According to r²SCAN, Zr2Ni3Al5 (Cmc2_1) has an elastic tensor component C11 of 256 GPa, an elastic tensor component C12 of 75.3 GPa, an elastic tensor component C13 of 99.7 GPa, an elastic tensor component C22 of 252 GPa, an elastic tensor component C23 of 81.7 GPa and an elastic tensor component C33 of 212 GPa. According to r²SCAN, Sr2AgZnF8 (P-1) has an elastic tensor component C45 of -6.9 GPa, an elastic tensor component C46 of 2.2 GPa and an elastic tensor component C56 of -6.7 GPa. At the r²SCAN level, LaYCo2Si4 (Pm) shows an elastic tensor component C11 of 222 GPa, an elastic tensor component C12 of 76.4 GPa, an elastic tensor component C13 of 82.1 GPa, an elastic tensor component C22 of 221 GPa, an elastic tensor component C23 of 71.7 GPa and an elastic tensor component C33 of 204 GPa. According to r²SCAN, La2Al4O9 (Pbam) has an elastic tensor component C44 of 58.1 GPa, an elastic tensor component C55 of 64.3 GPa and an elastic tensor component C66 of 108 GPa. At the r²SCAN+U level, ZnMn2CrO6 (P1) shows an elastic tensor component C24 of 25.2 GPa, an elastic tensor component C25 of -16.1 GPa, an elastic tensor component C26 of 1.2 GPa, an elastic tensor component C34 of 17.3 GPa, an elastic tensor component C35 of -6.6 GPa and an elastic tensor component C36 of 1.1 GPa. At the r²SCAN level, MgMnCu4 (F-43m) shows an elastic tensor component C11 of 163 GPa, an elastic tensor component C12 of 91.4 GPa and an elastic tensor component C44 of 61.9 GPa. At the r²SCAN+rVV10 level, C12H8B2Br2O2 (P2_1/c) shows an elastic tensor component C11 of 32.1 GPa, an elastic tensor component C12 of 6.6 GPa, an elastic tensor component C13 of 13.7 GPa, an elastic tensor component C22 of 17.2 GPa, an elastic tensor component C23 of 10.6 GPa and an elastic tensor component C33 of 23.1 GPa. At the r²SCAN level, NiIrGa (C2/m) shows an elastic tensor component C44 of 119 GPa, an elastic tensor component C55 of 63.4 GPa, an elastic tensor component C66 of 114 GPa, an elastic tensor component C15 of 31.7 GPa, an elastic tensor component C25 of -12.0 GPa and an elastic tensor component C35 of -22.6 GPa. At the r²SCAN+U level, Ba2CaCoV2F14 (C2/c) shows an elastic tensor component C44 of 30.9 GPa, an elastic tensor component C55 of 24.5 GPa, an elastic tensor component C66 of 35.4 GPa, an elastic tensor component C15 of -0.7 GPa, an elastic tensor component C25 of -1.3 GPa and an elastic tensor component C35 of 3.1 GPa. At the r²SCAN level, LiWSbO6 (Pbcn) shows an elastic tensor component C44 of 69.0 GPa, an elastic tensor component C55 of 72.8 GPa and an elastic tensor component C66 of 40.8 GPa. According to r²SCAN, Pd3Au2Sb (Cmmm) has an elastic tensor component C11 of 181 GPa, an elastic tensor component C12 of 107 GPa, an elastic tensor component C13 of 146 GPa, an elastic tensor component C22 of 173 GPa, an elastic tensor component C23 of 155 GPa and an elastic tensor component C33 of 169 GPa. At the r²SCAN level, Pd5Si2 (C2/c) shows an elastic tensor component C46 of 18.9 GPa. At the r²SCAN level, Sc8Co2Ru (C2/m) shows an elastic tensor component C46 of -1.7 GPa. At the r²SCAN+U level, Sr3Ni2O6 (R-3c) shows an elastic tensor component C11 of 228 GPa, an elastic tensor component C12 of 83.8 GPa, an elastic tensor component C13 of 64.1 GPa, an elastic tensor component C33 of 277 GPa, an elastic tensor component C44 of 61.4 GPa and an elastic tensor component C14 of 2.9 GPa. At the r²SCAN level, LaNi (Cmcm) shows an elastic tensor component C11 of 85.1 GPa, an elastic tensor component C12 of 40.8 GPa, an elastic tensor component C13 of 44.1 GPa, an elastic tensor component C22 of 55.2 GPa, an elastic tensor component C23 of 54.6 GPa and an elastic tensor component C33 of 78.1 GPa. According to r²SCAN, ScMgInAl (Pmmm) has an elastic tensor component C11 of 137 GPa, an elastic tensor component C12 of 39.9 GPa, an elastic tensor component C13 of 45.7 GPa, an elastic tensor component C22 of 134 GPa, an elastic tensor component C23 of 27.3 GPa and an elastic tensor component C33 of 135 GPa. At the r²SCAN level, Hf4Fe3Cu (P4/mmm) shows an elastic tensor component C11 of 249 GPa, an elastic tensor component C12 of 79.3 GPa, an elastic tensor component C13 of 95.7 GPa, an elastic tensor component C33 of 251 GPa, an elastic tensor component C44 of 61.0 GPa and an elastic tensor component C66 of 57.4 GPa. According to r²SCAN+rVV10, Ba8AuP5 (I-4) has an elastic tensor component C16 of -2.4 GPa. At the r²SCAN+rVV10 level, Ba(OH)Br·2H2O (P4/nmm) shows an elastic tensor component C11 of 71.1 GPa, an elastic tensor component C12 of 19.1 GPa, an elastic tensor component C13 of 17.0 GPa, an elastic tensor component C33 of 39.4 GPa, an elastic tensor component C44 of 7.6 GPa and an elastic tensor component C66 of 22.0 GPa. According to r²SCAN, WMo3 (P2/m) has an elastic tensor component C11 of 444 GPa, an elastic tensor component C12 of 208 GPa, an elastic tensor component C13 of 207 GPa, an elastic tensor component C22 of 458 GPa, an elastic tensor component C23 of 191 GPa and an elastic tensor component C33 of 457 GPa. At the r²SCAN level, Hf5TiC5 (C2/m) shows an elastic tensor component C11 of 435 GPa, an elastic tensor component C12 of 98.0 GPa, an elastic tensor component C13 of 122 GPa, an elastic tensor component C22 of 466 GPa, an elastic tensor component C23 of 94.7 GPa and an elastic tensor component C33 of 421 GPa. At the r²SCAN level, CaB12H12 (C2/c) (remark: elastically unstable) shows an elastic tensor component C46 of 1.7 GPa. According to r²SCAN, LaAs2P3 (P2_1/m) has an elastic tensor component C11 of 68.7 GPa, an elastic tensor component C12 of 33.4 GPa, an elastic tensor component C13 of 40.2 GPa, an elastic tensor component C22 of 163 GPa, an elastic tensor component C23 of 21.5 GPa and an elastic tensor component C33 of 123 GPa. According to r²SCAN+U, RbCrP2O7 (P2_1/c) has an elastic tensor component C44 of 33.1 GPa, an elastic tensor component C55 of 41.1 GPa, an elastic tensor component C66 of 77.3 GPa, an elastic tensor component C15 of 0.0 GPa, an elastic tensor component C25 of 6.1 GPa and an elastic tensor component C35 of -0.1 GPa. According to r²SCAN+U+rVV10, Co2MnO6 (P-1) has an elastic tensor component C44 of 83.5 GPa, an elastic tensor component C55 of 90.5 GPa, an elastic tensor component C66 of 49.3 GPa, an elastic tensor component C14 of -29.5 GPa, an elastic tensor component C15 of -3.8 GPa and an elastic tensor component C16 of 2.9 GPa. At the r²SCAN level, PtAg4 (C2/m) shows an elastic tensor component C44 of 44.2 GPa, an elastic tensor component C55 of 39.5 GPa, an elastic tensor component C66 of 26.0 GPa, an elastic tensor component C15 of 8.6 GPa, an elastic tensor component C25 of 13.2 GPa and an elastic tensor component C35 of -17.5 GPa. According to r²SCAN, Cu12Al3Si (P4/mmm) has an elastic tensor component C11 of 192 GPa, an elastic tensor component C12 of 133 GPa, an elastic tensor component C13 of 140 GPa, an elastic tensor component C33 of 186 GPa, an elastic tensor component C44 of 97.7 GPa and an elastic tensor component C66 of 97.3 GPa. According to r²SCAN+rVV10, Tm6FeSb2 (P-62m) has an elastic tensor component C11 of 121 GPa, an elastic tensor component C12 of 48.2 GPa, an elastic tensor component C13 of 46.3 GPa, an elastic tensor component C33 of 97.8 GPa and an elastic tensor component C44 of 56.1 GPa. At the r²SCAN level, InGa3Sn (P-1) shows an elastic tensor component C11 of 61.9 GPa, an elastic tensor component C12 of 40.9 GPa, an elastic tensor component C13 of 51.7 GPa, an elastic tensor component C22 of 74.0 GPa, an elastic tensor component C23 of 33.8 GPa and an elastic tensor component C33 of 48.3 GPa. According to r²SCAN, SrLaCu4 (Pmmm) has an elastic tensor component C44 of 16.1 GPa, an elastic tensor component C55 of 18.6 GPa and an elastic tensor component C66 of 17.2 GPa. According to r²SCAN, HfTi3Bi2As2 (P3m1) has an elastic tensor component C11 of 163 GPa, an elastic tensor component C12 of 69.1 GPa, an elastic tensor component C13 of 80.9 GPa, an elastic tensor component C33 of 168 GPa, an elastic tensor component C44 of 96.2 GPa and an elastic tensor component C14 of -2.9 GPa. At the r²SCAN level, Rh4CuAl3 (Pmmm) shows an elastic tensor component C44 of 62.6 GPa, an elastic tensor component C55 of 124 GPa and an elastic tensor component C66 of 127 GPa.